DFT results

Formula	Symmetry	Functional	Reflectivity at 450 nm [%]	Reflectivity at 550 nm [%]	Reflectivity at 633 nm [%]	Reflectivity at 650 nm [%]
Ba₂Ag₅In₅	No. 38	r²SCAN	61	58	61	62
SnIrSe₃	No. 11	r2SCAN+rVV10	44	39	44	44